Task: estimate the harmonic transition-state theory on rev-vdW-DF2 result for the cleavage of chain-like *C6 into *CCCCC and *C on the Al-terminated (110) facet of Al3Ta (chain-C6: a chain of bare carbon atoms) (remark: this method missed its lab check on barriers).
Answer: log10 of the forward rate constant in s⁻¹ at 200 °C -1.5, log10 of the forward rate constant in s⁻¹ at 300 °C 0.9, log10 of the forward rate constant in s⁻¹ at 400 °C 2.6 and 300 °C reverse rate constant per site at unit coverages, log10(k/s⁻¹) 8.0

Q: What does harmonic transition-state theory on optB88-vdW//rev-vdW-DF2 give for the reaction Ru(dmbd)(CO)3* + O* → Ru(CH3C(CH)C(CH2)CH3)(CO)3* + OH* on Ru(0001) (dmbd: 2,3-dimethylbutadiene) (remark: the same calculation in rev-vdW-DF2 missed its lab check on barriers; a ligand is bound by another atom than usual)?
A: The 200 °C forward rate constant per site at unit coverages, log10(k/s⁻¹) is -6.1, the 300 °C forward rate constant per site at unit coverages, log10(k/s⁻¹) is -2.6 and the 400 °C forward rate constant per site at unit coverages, log10(k/s⁻¹) is -0.1.

Task: estimate the harmonic transition-state theory on rev-vdW-DF2 result for CCCHCHCC* → CCCHCCC* + H* on Mo(321) (remark: this method missed its lab check on barriers).
Answer: log10 of the forward rate constant in s⁻¹ at 200 °C 3.7, log10 of the forward rate constant in s⁻¹ at 300 °C 5.3, log10 of the forward rate constant in s⁻¹ at 400 °C 6.5 and 300 °C reverse rate constant per site at unit coverages, log10(k/s⁻¹) 5.0

Q: What does harmonic transition-state theory on optB88-vdW//rev-vdW-DF2 give for SiH2I_ad → SiHI_ad + H_ad on δ-Ni2Si (100) (Ni-terminated, axes b < a < c) (remark: the same calculation in rev-vdW-DF2 missed its lab check on barriers; a pose with a barely broken bond is lower)?
A: The log10 of the forward rate constant in s⁻¹ at 200 °C is 9.4, the log10 of the forward rate constant in s⁻¹ at 300 °C is 10.1 and the log10 of the forward rate constant in s⁻¹ at 400 °C is 10.6.

Q: What does harmonic transition-state theory on rev-vdW-DF2 give for the reaction Cu(P(CH3)3)(Cp)* + O* → Cu(cyclo[CCHCHCHCH])(P(CH3)3)* + OH* on Cu(111) (remark: this method missed its lab check on barriers; a lower minimum lies just before the saddle)?
A: The 200 °C forward rate constant per site at unit coverages, log10(k/s⁻¹) is 11.4, the 300 °C forward rate constant per site at unit coverages, log10(k/s⁻¹) is 11.7 and the 400 °C forward rate constant per site at unit coverages, log10(k/s⁻¹) is 11.9.

Task: estimate the harmonic transition-state theory on r2SCAN+rVV10//rev-vdW-DF2 result for the surface reaction CCCC(ads) → CCC(ads) + C(ads) on Si-terminated IrSi(011) (lattice constants b < a < c) (remark: the same calculation in rev-vdW-DF2 missed its lab check on barriers; the barrier may be too low, as DFT didn't follow the whole path).
Answer: log10 of the forward rate constant in s⁻¹ at 200 °C -7.2, log10 of the forward rate constant in s⁻¹ at 300 °C -3.8, log10 of the forward rate constant in s⁻¹ at 400 °C -1.4 and 300 °C reverse rate constant per site at unit coverages, log10(k/s⁻¹) 4.8

Task: estimate the harmonic transition-state theory on optB88-vdW//rev-vdW-DF2 result for the reaction Cu(P(CH3)3)(acac)* → Cu(P(CH3)3)* + acac* on Al-terminated θ-CuAl2(001) (acac: acetylacetonate) (remark: the same calculation in rev-vdW-DF2 missed its lab check on barriers; a bond is so stretched that an adsorbate may be little more than its pieces; the barrier may be too low, as DFT didn't follow the whole path).
Answer: log10 of the forward rate constant in s⁻¹ at 200 °C 10.6, log10 of the forward rate constant in s⁻¹ at 300 °C 10.9 and log10 of the forward rate constant in s⁻¹ at 400 °C 11.2

Task: estimate the harmonic transition-state theory on rev-vdW-DF2 result for the reaction SiCH3* + H* → CH4* + Si* on Si-terminated TaSi2(10-12) (remark: this method missed its lab check on barriers).
Answer: 200 °C forward rate constant per site at unit coverages, log10(k/s⁻¹) -9.9, 300 °C forward rate constant per site at unit coverages, log10(k/s⁻¹) -5.8, 400 °C forward rate constant per site at unit coverages, log10(k/s⁻¹) -2.9 and 300 °C reverse rate constant per site at unit coverages, log10(k/s⁻¹) -3.5

Q: What does harmonic transition-state theory on r2SCAN+rVV10//rev-vdW-DF2 give for the reaction of adsorbed NbI with adsorbed H to give adsorbed Nb and adsorbed HI on the Si-terminated (10-12) surface of NbSi2 (remark: the same calculation in rev-vdW-DF2 missed its lab check on barriers)?
A: The 200 °C forward rate constant per site at unit coverages, log10(k/s⁻¹) is -15.4, the 300 °C forward rate constant per site at unit coverages, log10(k/s⁻¹) is -10.3 and the 400 °C forward rate constant per site at unit coverages, log10(k/s⁻¹) is -6.8.

Q: What does harmonic transition-state theory on r2SCAN+rVV10//rev-vdW-DF2 give for the Ti(NH)Cl3* + H* → Ti(NH)Cl2* + HCl* step on the (100) surface of TiN with mixed N/Ti termination (remark: the same calculation in rev-vdW-DF2 missed its lab check on barriers; only an estimate, as no saddle converged; a reactant or product has no intact minimum)?
A: The 200 °C forward rate constant per site at unit coverages, log10(k/s⁻¹) is -19.4, the 300 °C forward rate constant per site at unit coverages, log10(k/s⁻¹) is -13.5 and the 400 °C forward rate constant per site at unit coverages, log10(k/s⁻¹) is -9.3.

Task: estimate the harmonic transition-state theory on r2SCAN+rVV10//rev-vdW-DF2 result for the reaction SiH2N(CH3)2* → N(CH3)2* + SiH2* on Si/Ti-terminated C54-TiSi2(131) (axes a < b < c) (remark: the same calculation in rev-vdW-DF2 missed its lab check on barriers).
Answer: log10 of the forward rate constant in s⁻¹ at 200 °C 10.0, log10 of the forward rate constant in s⁻¹ at 300 °C 10.6, log10 of the forward rate constant in s⁻¹ at 400 °C 11.0 and 300 °C reverse rate constant per site at unit coverages, log10(k/s⁻¹) 9.5

Q: What does harmonic transition-state theory on r2SCAN+rVV10//rev-vdW-DF2 give for the reaction SiBr2N(CH3)2* → SiBrN(CH3)2* + Br* on Si-terminated Mo3Si(110) (remark: the same calculation in rev-vdW-DF2 missed its lab check on barriers; no saddle was found on the path)?
A: The log10 of the forward rate constant in s⁻¹ at 200 °C is 12.0, the log10 of the forward rate constant in s⁻¹ at 300 °C is 12.6, the log10 of the forward rate constant in s⁻¹ at 400 °C is 13.1 and the 300 °C reverse rate constant per site at unit coverages, log10(k/s⁻¹) is 11.4.

Task: estimate the harmonic transition-state theory on RPBE//rev-vdW-DF2 result for the reaction SiClI2* → SiI2* + Cl* on Si-terminated ZrSi2(021) (axes c < a < b) (remark: the saddle has no imaginary mode on a rigid slab; the surface itself rearranges; the saddle is mainly another motion than the bond's breaking).
Answer: log10 of the forward rate constant in s⁻¹ at 200 °C 6.5, log10 of the forward rate constant in s⁻¹ at 300 °C 7.5, log10 of the forward rate constant in s⁻¹ at 400 °C 8.2 and 300 °C reverse rate constant per site at unit coverages, log10(k/s⁻¹) 1.0

Task: estimate the harmonic transition-state theory on rev-vdW-DF2 result for the reaction CO* → C* + O* on Al-terminated γ-TiAl(110) (remark: this method missed its lab check on barriers).
Answer: log10 of the forward rate constant in s⁻¹ at 200 °C 9.3, log10 of the forward rate constant in s⁻¹ at 300 °C 9.9, log10 of the forward rate constant in s⁻¹ at 400 °C 10.3, 300 °C reverse rate constant per site at unit coverages, log10(k/s⁻¹) -7.2 and log10 of the reaction probability per gas-surface collision at 300 °C 0.0

Q: What does harmonic transition-state theory on r2SCAN+rVV10//rev-vdW-DF2 give for CH2OH* → CHOH* + H* on Rh(111) (remark: the same calculation in rev-vdW-DF2 missed its lab check on barriers; the slab's lower magnetic state isn't used)?
A: The log10 of the forward rate constant in s⁻¹ at 200 °C is 10.7, the log10 of the forward rate constant in s⁻¹ at 300 °C is 11.1, the log10 of the forward rate constant in s⁻¹ at 400 °C is 11.4 and the 300 °C reverse rate constant per site at unit coverages, log10(k/s⁻¹) is 7.5.

Task: estimate the harmonic transition-state theory on rev-vdW-DF2 result for the elementary step Rh(CH3C(CH2)CH3)(CO)2* → Rh(CO)2* + CH3C(CH2)CH3* over Al–Rh-terminated RhAl(110) (remark: this method missed its lab check on barriers).
Answer: log10 of the forward rate constant in s⁻¹ at 200 °C 7.6, log10 of the forward rate constant in s⁻¹ at 300 °C 8.8, log10 of the forward rate constant in s⁻¹ at 400 °C 9.6 and 300 °C reverse rate constant per site at unit coverages, log10(k/s⁻¹) 9.7

Task: estimate the harmonic transition-state theory on rev-vdW-DF2 result for the reaction CH3OH* → CH3* + OH* on Co/Si-terminated CoSi(100) (remark: this method missed its lab check on barriers).
Answer: log10 of the forward rate constant in s⁻¹ at 200 °C -0.2, log10 of the forward rate constant in s⁻¹ at 300 °C 2.3, log10 of the forward rate constant in s⁻¹ at 400 °C 4.0, 300 °C reverse rate constant per site at unit coverages, log10(k/s⁻¹) -6.8 and log10 of the reaction probability per gas-surface collision at 300 °C -7.2

Q: What does harmonic transition-state theory on rev-vdW-DF2 give for the reaction SiHCH2CHCH2* → SiCH2CHCH2* + H* on Ni/Si-terminated NiSi(111) (remark: this method missed its lab check on barriers; the surface itself rearranges; the saddle is mainly another motion than the bond's breaking)?
A: The log10 of the forward rate constant in s⁻¹ at 200 °C is 5.6, the log10 of the forward rate constant in s⁻¹ at 300 °C is 6.9 and the log10 of the forward rate constant in s⁻¹ at 400 °C is 7.8.

Q: What does harmonic transition-state theory on RPBE//rev-vdW-DF2 give for the reaction CHOH* → CH* + OH* on Al/Co-terminated CoAl(110)?
A: The log10 of the forward rate constant in s⁻¹ at 200 °C is 12.9, the log10 of the forward rate constant in s⁻¹ at 300 °C is 13.0, the log10 of the forward rate constant in s⁻¹ at 400 °C is 13.0 and the 300 °C reverse rate constant per site at unit coverages, log10(k/s⁻¹) is 3.5.

Q: What does harmonic transition-state theory on rev-vdW-DF2 give for decomposition of adsorbed CCHCH(C)O to adsorbed CCHCHO and adsorbed atomic carbon on the Ir(111) surface (remark: this method missed its lab check on barriers)?
A: The log10 of the forward rate constant in s⁻¹ at 200 °C is 7.6, the log10 of the forward rate constant in s⁻¹ at 300 °C is 8.6, the log10 of the forward rate constant in s⁻¹ at 400 °C is 9.3 and the 300 °C reverse rate constant per site at unit coverages, log10(k/s⁻¹) is 0.8.

Task: estimate the harmonic transition-state theory on RPBE//rev-vdW-DF2 result for the reaction MoO2Br* → MoO2* + Br* on Si-terminated tetragonal MoSi2(112) (remark: the surface itself rearranges).
Answer: log10 of the forward rate constant in s⁻¹ at 200 °C 10.3, log10 of the forward rate constant in s⁻¹ at 300 °C 10.7 and log10 of the forward rate constant in s⁻¹ at 400 °C 10.9

Task: estimate the harmonic transition-state theory on r2SCAN+rVV10//rev-vdW-DF2 result for Al(N(CH3)2)* → Al* + N(CH3)2* on Al/Sc-terminated Al3Sc(111) (remark: the same calculation in rev-vdW-DF2 missed its lab check on barriers).
Answer: log10 of the forward rate constant in s⁻¹ at 200 °C 5.1, log10 of the forward rate constant in s⁻¹ at 300 °C 6.4, log10 of the forward rate constant in s⁻¹ at 400 °C 7.3 and 300 °C reverse rate constant per site at unit coverages, log10(k/s⁻¹) 8.1

Q: What does harmonic transition-state theory on rev-vdW-DF2 give for CH3I* → CH3* + I* on Ni(111) (remark: this method missed its lab check on barriers)?
A: The log10 of the forward rate constant in s⁻¹ at 200 °C is 8.1, the log10 of the forward rate constant in s⁻¹ at 300 °C is 9.0, the log10 of the forward rate constant in s⁻¹ at 400 °C is 9.6, the 300 °C reverse rate constant per site at unit coverages, log10(k/s⁻¹) is -3.3 and the log10 of the reaction probability per gas-surface collision at 300 °C is 0.0.

Q: What does harmonic transition-state theory on r2SCAN+rVV10//rev-vdW-DF2 give for *Mo(NH)Cl → *MoCl + *NH on β-Mo2N(001) (Mo/N-terminated) (remark: the same calculation in rev-vdW-DF2 missed its lab check on barriers)?
A: The log10 of the forward rate constant in s⁻¹ at 200 °C is -1.1, the log10 of the forward rate constant in s⁻¹ at 300 °C is 1.5, the log10 of the forward rate constant in s⁻¹ at 400 °C is 3.3 and the 300 °C reverse rate constant per site at unit coverages, log10(k/s⁻¹) is 6.7.